At the r2SCAN+rVV10 with HSE06 band edges level, N_Te in α-molybdenum(IV) telluride (optimal growth conditions for forming the defect) shows a formation energy at the VBM for charge state 0 of 1.68 eV and a formation energy at the VBM for charge state -1 of 2.03 eV.
At the DFT-HSE06 level, Pm_Zn in tetragonal Zn3BeTe4 (space group I-42m) (Wyckoff position 2a (0, 0, 0)) (remark: 4f levels left out) shows a (+/0) CTL above the VBM of 1.91 eV, a (+/0) CTL below the CBM of 0.87 eV, a (0/-) CTL above the VBM of 2.31 eV, a (0/-) CTL below the CBM of 0.47 eV, a (-/2-) CTL above the VBM of 2.75 eV and a (-/2-) CTL below the CBM of 0.04 eV.
At the r2SCAN with HSE06 band edges level, K on Ba's site in BaGeF6 (space group R-3m) (remark: further charges may be stable) shows a (0/-) CTL above the VBM of 2.03 eV and a (0/-) CTL below the CBM of 6.54 eV.
According to r2SCAN+rVV10, monoclinic TiSnF6 (space group P2/c) has an energy of exfoliation of 17.2 meV/Å^2, an exfoliation energy E_exf of 49 meV per atom and a single-layer ionization energy (IE) of 7.79 eV.
According to DFT-HSE06, Zr_La in orthorhombic SrLaInO4 (space group Pca21) has a (+/-) CTL above the VBM of 3.99 eV and a (+/-) CTL below the CBM of 0.32 eV.
According to DFT-HSE06, rhombohedral Ba2CdB6O12 (01-15) (space group R-3) (top layer O, then O and O, from the bulk band edges) has an E_vac − E_CBM of 1.2 eV.
At the DFT-r2SCAN level, trigonal BaMg2FeH8 (10-10) (space group P-3m1) (top layer MgH2, then 2 H) shows a specific surface energy of 0.5 J/m².
According to r2SCAN+rVV10 with HSE06 band edges, N_Se in orthorhombic ordered BaSe0.25S0.75 (space group Cmmm) has a free-to-bound emission linewidth at 300 K (hole capture in charge state -1) of 0.44 eV.
At the DFT-r2SCAN level, Laves phase U2Fe3Ge (10-11) (space group P63/mmc) (top layer a half-occupied layer of U, then UFe and, on the other side, top layer a half-occupied layer of U, then 2 Fe) shows a surface energy γ̄ (mean of top and bottom surfaces) of 1.80 J/m² and a tensile surface stress averaged over both faces and all in-plane directions of 0.9 N/m.
At the DFT-r2SCAN level, a dilute Ru solute in Ti2GeSi3 (space group C2221) (remark: it replaces Ti) shows a solution enthalpy at the solid solubility limit of 0.73 eV and a volume change of the host lattice of -5.3 Å³ per solute atom.
At the DFT-HSE06 level, the (11-20) surface of La3AgSiS7 (space group P63) (ending in La over S, La and 2 S, from the bulk band edges) shows an E_vac − E_CBM of 2.0 eV.
At the DFT-HSE06 level, rhombohedral Ba3Sc4O9 (0001) (space group R-3m) (top layer Sc, then 3 O, from the bulk band edges) shows an E_vac − E_CBM of -2.2 eV.
According to DFT-r2SCAN, a chemically disordered alloy of Ba3VPO8 (space group R-3m) has an average volume per atom of 15 Å³/atom.
At the DFT-HSE06 level, V_Pr in lambda-praseodymium orthoborate (remark: 4f levels left out) shows a (+/-) CTL above the VBM of 1.01 eV, a (+/-) CTL below the CBM of 5.34 eV, a (-/3-) CTL above the VBM of 1.60 eV and a (-/3-) CTL below the CBM of 4.75 eV.
At the r2SCAN with HSE06 band edges level, O vacancy in TmAcWO6 (space group P312) (remark: further charges may be stable) shows an E_ZPL (hole capture, initial charge +1) of 3.48 eV, a Franck-Condon shift dFC for capture of a hole by a center of charge +1 of 1.36 eV, a mean phonon energy ħω for hole capture at q = +1 of 54 meV, a HR factor S, lower limit (h⁺ capture, charge state +1) of 25.2, a classical barrier ΔEb for non-radiative hole capture in the +1 charge state of 0.82 eV and a peak photon energy emitted if hole capture by the +1 charge state is radiative of 2.12 eV.
At the r2SCAN with HSE06 band edges level, Fe_Sr in cubic perovskite strontium titanium trioxide (remark: The perfect crystal gains by a distortion that a defect or a carrier set off in another calculation, so it is probably unstable at 0 K, and these numbers are for the undistorted form) shows a luminescence band width at 300 K for capture of an electron by the defect with charge +2 of 0.70 eV.